orthorhombic TiTaNb3 (Fmm2, no. 42); DFT-PBEsol; N(E) within ~0.2 eV of EF 1.593 states/eV per atom
monoclinic Ni2CuAuTe8 (C2/m, no. 12); r2SCAN+rVV10; unit-cell edge length a 10.38 angstrom; b 7.903 angstrom; lattice parameter c 8.686 angstrom; theoretical density 8.058 g cm⁻³; mean nearest-neighbor separation 2.613 angstrom; lattice angle β of the conventional cell 126.0 degrees
orthorhombic PtAg3Cu4 (Pmm2, no. 25), +1.5% biaxial strain in the (010) plane; SevenNet-0 (machine-learned potential); ΔE vs. the undeformed cell 1.952 meV/atom; ⟨σ∥⟩ (tension positive) 1.355 GPa
monoclinic CoSCl (C2/m, no. 12); DFT-HSE06; calculated minimum direct energy gap 2.555 eV
Lu2ZnNi2 (Immm); MACE-MPA-0 (machine-learned potential); K0 92 GPa
triclinic SrAsP2 (P-1, no. 2); DFT-HSE06; θD from the mean sound velocity 302.6 K
tetragonal Ba2RuPbS6 (P4/mmm, no. 123); DFT-PBEsol; average volume per atom 24.4 Å³/atom
orthorhombic Fe7Ni (Cmmm, no. 65); DFT-PBEsol; unit-cell edge length a 2.805 angstrom; b 3.928 angstrom; lattice parameter c 15.72 angstrom; theoretical density 8.620 g cm⁻³; mean nearest-neighbor separation 2.410 angstrom; minimum first-shell coordination distance d_min of Ni 2.408 angstrom
tetragonal CoIn3Ni4 (P4/mmm, no. 123); DFT-r2SCAN; magnetic moment per atom 0.34 Bohr magnetons per atom
monoclinic Sc2V2O7 (C2/m, no. 12), spins ferromagnetic; DFT-r2SCAN; formation enthalpy -3.23 eV per atom
Sc5Ag4Zn (P4/mmm); r2SCAN+D3(BJ); N(E) within ~0.2 eV of EF 0.734 states/eV per atom
orthorhombic HfTa2C (Cmmm, no. 65); DFT-PBEsol; average volume per atom 15.7 Å³/atom
orthorhombic C7BrF4N (Pna21, no. 33), at 4 GPa; r2SCAN+D3(BJ)+SOC; CBM effective mass 2.77 mₑ
tetragonal WFe2Ni (P4/mmm, no. 123); DFT-r2SCAN; minimum optical phonon frequency ω_min at the Γ point (imaginary modes negative) 157.9 cm⁻¹
monoclinic InAl2GaAs2Bi2 (Cm, no. 8), on the lattice of InAl2GaAs2Sb2; DFT-PBEsol; calculated bandgap energy 0.00 eV
orthorhombic TaNb2Si6 (I212121, no. 24), I212121 order with 33% unlike pairs; r2SCAN+rVV10; N(E) within ~0.4 eV of EF 0.296 states/eV per atom; total-energy difference E − E(ordered C222) 0.090 meV/atom
tetragonal Sc2Ag2Cu2CdIn (P-4m2, no. 115); DFT-r2SCAN (remark: doubtful: the k-mesh, or the interpolation on it, may be too coarse); unit-cell edge length a 4.626 angstrom; lattice parameter c 6.579 angstrom
tetragonal Sc4ZrLi5 (P4/mmm, no. 123); rev-vdW-DF2; calculated bandgap energy 0.00 eV
GeBi2Se4 (R-3m); PET-OMat-S (machine-learned potential); K0 37 GPa
Cu5Fe (Cmmm); DFT-r2SCAN; unit-cell edge length a 3.600 angstrom; b 11.00 angstrom; lattice parameter c 3.536 angstrom; theoretical density 8.864 g cm⁻³; mean nearest-neighbor separation 2.523 angstrom
monoclinic NbFe2Co8 (C2/m, no. 12); DFT-PBEsol; calculated bandgap energy 0.00 eV
cubic TaRuCu4 (F-43m, no. 216); MS-B86bl; formation enthalpy -0.02 eV per atom
MgRuIn (Amm2), -1.2% biaxial strain in the (001) plane; DFT-HSE06; ΔE vs. the undeformed cell 3.869 meV/atom; ⟨σ∥⟩ (tension positive) -3.112 GPa
monoclinic TaNb2Ni2Al7 (Cm, no. 8), -3% uniaxial strain along [010]; BEEF-vdW; average volume per atom 15.0 Å³/atom